Calculated properties

NbMo5 (Cmmm), (010) slab, 13.3 Å thick film by DFT (PBEsol) → N(E) within ~0.2 eV of EF 0.701 states/eV per atom